Compound; Case; Functional; Remark; Result
amorphous SiO2 with 4.1 OH per nm²; "MoO2Cl2 adsorbed on a full inhibitor layer of CF3COOH (bound by CF3COOH + OH* → C2O2F3* + H2O; 3.4 per nm²), less one molecule per cell,, 1.45 nm² cell, gas at 10 Pa"; transition-state theory on optB88-vdW//r²SCAN+rVV10; "not checked against measurements; one patch of a glass that a learned potential made; the slab has a lower form; with estimated vibrations"; log10 of the equilibrium fractional coverage by the intact molecule, ignoring reactions (400 °C) -7.4
amorphous HfO2 with 6.7 OH per nm²; "HfCl4 adsorbed on a full inhibitor layer of 2,2,6,6-tetramethyl-3,5-heptanedione (enol) (bound by Hthd + OH* → C11H19O2* + H2O; 1.7 per nm²), 1.19 nm² cell, gas at 10 Pa"; transition-state theory on optB88-vdW//r²SCAN+rVV10; "not checked against measurements; one patch of a glass that a learned potential made; with estimated vibrations"; log10 of the equilibrium fractional coverage by the intact molecule, ignoring reactions (250 °C) -7.8